Computed values

- LiPdAl2 [Fm-3m, No. 225]: r2SCAN meta-GGA (remark: without LO-TO splitting) highest-frequency Γ mode without LO–TO splitting 440 cm^-1
- AuScS2 [R3m]: r2SCAN meta-GGA upper-bound estimate of the polarization reversal barrier E_b 138 meV/atom, polar well depth ΔE per atom (upper bound) -138 meV/atom, energy of the nonpolar reference structure relative to the polar phase -138 meV/atom